Crystal  Case  Theory  Remark  Result
wz-AlN:Ca,Ge with 16.7% Ca and 16.7% Ge as percentages of all cation sites  fully relaxed, single Al32Ca8Ge8N48 SQS  r2SCAN+rVV10  -  effective coordination number (ECN) of Al 3.8; average length of bonds to Al 1.898 Å; effective coordination number (ECN) of Ca 4.0; average length of bonds to Ca 2.257 Å; effective coordination number (ECN) of Ge 3.8; average length of bonds to Ge 1.878 Å
Al-doped m-Hf0.5Zr0.5O2 (P21/c), 6.25 cat% Al, with 1.56% compensating O vacancies  polar-phase (001) in-plane lattice, ε∥ = -1%, this phase in its lowest-energy epitaxial orientation, single quasirandom Hf15Zr15Al2O63 supercell  r2SCAN+rVV10  -  effective coordination number (ECN) of Al 5.2; average length of bonds to Al 1.920 Å; effective coordination number (ECN) of Hf 6.6; average length of bonds to Hf 2.115 Å; effective coordination number (ECN) of Zr 6.5; average length of bonds to Zr 2.122 Å
wurtzite Al0.67Sc0.33N doped with 16.7% La on the cation sites  (0001) growth plane, -1% biaxial strain, disorder represented by a single quasi-random Al24Sc16La8N48 supercell  r2SCAN+rVV10  -  effective coordination number (ECN) of Al 3.9; average length of bonds to Al 1.916 Å; effective coordination number (ECN) of Sc 4.0; average length of bonds to Sc 2.105 Å; effective coordination number (ECN) of La 4.1; average length of bonds to La 2.372 Å
AlN in the NaCl (B1) structure containing 8.33% lutetium on the metal sites  fully relaxed, single Al44Lu4N48 SQS  r2SCAN+rVV10  -  effective coordination number (ECN) of Al 5.9; average length of bonds to Al 2.037 Å; effective coordination number (ECN) of Lu 6.0; average length of bonds to Lu 2.195 Å; effective coordination number (ECN) of N 5.8; average length of bonds to N 2.046 Å
wurtzite AlN doped with 8.33% Y on the cation sites  (0001) growth plane, -2% biaxial strain, disorder represented by a single quasi-random Al44Y4N48 supercell  r2SCAN+rVV10  -  effective coordination number (ECN) of Al 4.0; average length of bonds to Al 1.881 Å; effective coordination number (ECN) of Y 4.0; average length of bonds to Y 2.169 Å; effective coordination number (ECN) of N 3.8; average length of bonds to N 1.888 Å
layered hexagonal AlN (layers constrained to be planar) co-doped with 4.17% Hf on the cation sublattice and 4.17% C on the anion sublattice  fully relaxed, single Al46Hf2C2N46 SQS  r2SCAN+rVV10  -  effective coordination number (ECN) of Al 4.6; average length of bonds to Al 1.952 Å; effective coordination number (ECN) of Hf 4.9; average length of bonds to Hf 2.087 Å; effective coordination number (ECN) of N 4.6; average length of bonds to N 1.955 Å
zinc-blende-type Al0.67Sc0.33N alloyed with Lu at a cation fraction of 4.17%  fully relaxed, single Al30Sc16Lu2N48 SQS  r2SCAN+rVV10  -  effective coordination number (ECN) of Al 4.0; average length of bonds to Al 1.915 Å; effective coordination number (ECN) of Sc 4.0; average length of bonds to Sc 2.076 Å; effective coordination number (ECN) of Lu 4.0; average length of bonds to Lu 2.144 Å
wurtzite Al0.83Sc0.17N doped with 16.7% Y on the cation sites  fully relaxed, single Al32Sc8Y8N48 SQS  r2SCAN+rVV10  -  effective coordination number (ECN) of Al 3.9; average length of bonds to Al 1.915 Å; effective coordination number (ECN) of Y 4.0; average length of bonds to Y 2.211 Å; effective coordination number (ECN) of Sc 4.0; average length of bonds to Sc 2.090 Å
wz-Al0.67Sc0.33N:Zn,Hf with 2.08% Zn and 2.08% Hf as percentages of all cation sites  fully relaxed, single Al30Sc16HfZnN48 SQS  r2SCAN+rVV10  -  effective coordination number (ECN) of Al 4.0; average length of bonds to Al 1.906 Å; effective coordination number (ECN) of Sc 4.0; average length of bonds to Sc 2.076 Å; effective coordination number (ECN) of Zn 4.0; average length of bonds to Zn 2.039 Å
dual cation-doped m-Hf0.5Zr0.5O2 (P21/c) with Al on 12.5% and Si on 6.25% of cation sites and charge-compensating vacancies on 3.12% of O sites  fully relaxed, single Hf13Zr13Al4Si2O62 SQS  r2SCAN+rVV10  -  effective coordination number (ECN) of Al 5.0; average length of bonds to Al 1.885 Å; effective coordination number (ECN) of Hf 6.2; average length of bonds to Hf 2.104 Å; effective coordination number (ECN) of Zr 6.3; average length of bonds to Zr 2.121 Å
ZrO2 in the tetragonal P42/nmc structure with Al replacing 6.25% of the cations, charge-balanced by vacancies on 1.56% of the O sites  polar-phase (111) in-plane lattice, ε∥ = -3%, this phase in its lowest-energy epitaxial orientation, single quasirandom Zr30Al2O63 supercell  r2SCAN+rVV10  the tetragonal cell is distorted, and is tetragonal only on average  effective coordination number (ECN) of Al 4.1; average length of bonds to Al 1.826 Å; effective coordination number (ECN) of Zr 6.5; average length of bonds to Zr 2.137 Å; effective coordination number (ECN) of O 3.2; average length of bonds to O 2.113 Å
zinc blende AlN with Y on 16.7% of the cation sites  stress-free, one quasi-random Al40Y8N48 cell  r2SCAN+rVV10  -  effective coordination number (ECN) of Al 4.0; average length of bonds to Al 1.909 Å; effective coordination number (ECN) of Y 4.0; average length of bonds to Y 2.202 Å; effective coordination number (ECN) of N 3.7; average length of bonds to N 1.926 Å
Al/Nb co-doped tetragonal HfO2 (P42/nmc) with 6.25% Al and 6.25% Nb on the cation sites  fully relaxed, single Hf28Al2Nb2O64 SQS  r2SCAN+rVV10  the tetragonal cell is distorted, and is tetragonal only on average  effective coordination number (ECN) of Al 4.0; average length of bonds to Al 1.800 Å; effective coordination number (ECN) of Hf 6.3; average length of bonds to Hf 2.114 Å; effective coordination number (ECN) of Nb 6.0; average length of bonds to Nb 2.019 Å
wurtzite Al0.75Sc0.25N with O on 6.25% of the anion sites and compensating vacancies on 2.08% of the cation sites  (0001) film at +1% biaxial strain, one quasi-random Al35Sc12N45O3 cell  r2SCAN+rVV10  -  effective coordination number (ECN) of Al 4.0; average length of bonds to Al 1.903 Å; effective coordination number (ECN) of Sc 4.1; average length of bonds to Sc 2.083 Å; effective coordination number (ECN) of N 3.8; average length of bonds to N 1.936 Å
monoclinic (P21/c) HfO2 with Al on 6.25% of cation sites and F on 3.12% of anion sites  fully relaxed, single Hf30Al2O62F2 SQS  r2SCAN+rVV10  -  effective coordination number (ECN) of Al 5.6; average length of bonds to Al 1.935 Å; effective coordination number (ECN) of Hf 6.6; average length of bonds to Hf 2.119 Å; effective coordination number (ECN) of O 3.3; average length of bonds to O 2.107 Å
wz-AlN:Mg,Zr with 16.7% Mg and 16.7% Zr as percentages of all cation sites  (0001) growth plane, +1% biaxial strain, disorder represented by a single quasi-random Al32Mg8Zr8N48 supercell  r2SCAN+rVV10  -  effective coordination number (ECN) of Al 3.9; average length of bonds to Al 1.910 Å; effective coordination number (ECN) of Mg 3.9; average length of bonds to Mg 2.073 Å; effective coordination number (ECN) of Zr 4.0; average length of bonds to Zr 2.071 Å
layered hexagonal (held flat) Al0.83Sc0.17N with La on 12.5% of the cation sites  stress-free, one quasi-random Al34Sc8La6N48 cell  r2SCAN+rVV10  -  effective coordination number (ECN) of Al 4.3; average length of bonds to Al 1.968 Å; effective coordination number (ECN) of La 4.8; average length of bonds to La 2.363 Å; effective coordination number (ECN) of Sc 4.7; average length of bonds to Sc 2.119 Å
zinc blende AlN with In on 4.17% of the cation sites  stress-free, one quasi-random Al46In2N48 cell  r2SCAN+rVV10  -  effective coordination number (ECN) of Al 4.0; average length of bonds to Al 1.893 Å; effective coordination number (ECN) of In 4.0; average length of bonds to In 2.104 Å; effective coordination number (ECN) of N 3.9; average length of bonds to N 1.897 Å
Al0.75Sc0.25N in the flat-layer P6_3/mmc-type hexagonal structure (planarity imposed), 16.7% of cation sites occupied by La  lattice-matched in plane to wurtzite (0001), biaxially strained by +3%, one SQS supercell (Al28Sc12La8N48)  r2SCAN+rVV10  -  effective coordination number (ECN) of Al 3.7; average length of bonds to Al 1.919 Å; effective coordination number (ECN) of La 4.3; average length of bonds to La 2.349 Å; effective coordination number (ECN) of Sc 4.3; average length of bonds to Sc 2.104 Å
LaAlO3 crystallized in a perovskite lattice  epitaxial (001) film, 0% in-plane biaxial strain, C2/c symmetry  r2SCAN+rVV10  not checked against measurements; its symmetry isn't settled  ECN of Al 6; largest aluminum shift from the ideal position 0.00 Å; largest oxygen shift from the ideal position 0.15 Å
wurtzite AlN doped with 33.3% In on the cation sites  (0001) growth plane, +2% biaxial strain, disorder represented by a single quasi-random Al32In16N48 supercell  r2SCAN+rVV10  -  effective coordination number (ECN) of Al 4.0; average length of bonds to Al 1.927 Å; effective coordination number (ECN) of In 4.0; average length of bonds to In 2.147 Å; effective coordination number (ECN) of N 3.7; average length of bonds to N 1.970 Å
AlN in the flat-layer P6_3/mmc-type hexagonal structure (planarity imposed), 50% of cation sites occupied by Er  fully relaxed, single Al24Er24N48 SQS  r2SCAN+rVV10  -  effective coordination number (ECN) of Al 3.8; average length of bonds to Al 1.965 Å; effective coordination number (ECN) of Er 4.7; average length of bonds to Er 2.260 Å; effective coordination number (ECN) of N 3.7; average length of bonds to N 2.070 Å
Al0.75Sc0.25N in the flat-layer P6_3/mmc-type hexagonal structure (planarity imposed), 16.7% of cation sites occupied by Y  lattice-matched in plane to wurtzite (0001), biaxially strained by 0%, one SQS supercell (Al28Sc12Y8N48)  r2SCAN+rVV10  -  effective coordination number (ECN) of Al 3.4; average length of bonds to Al 1.871 Å; effective coordination number (ECN) of Y 4.4; average length of bonds to Y 2.190 Å; effective coordination number (ECN) of Sc 4.3; average length of bonds to Sc 2.066 Å
layered hexagonal (held flat) Al0.67Sc0.33N with B on 16.7% of the cation sites  clamped to the wurtzite phase's (0001) plane at -1% biaxial strain, one quasi-random Al24Sc16B8N48 cell  r2SCAN+rVV10  -  effective coordination number (ECN) of Al 3.5; average length of bonds to Al 1.854 Å; effective coordination number (ECN) of Sc 4.1; average length of bonds to Sc 2.059 Å; effective coordination number (ECN) of B 2.6; average length of bonds to B 1.438 Å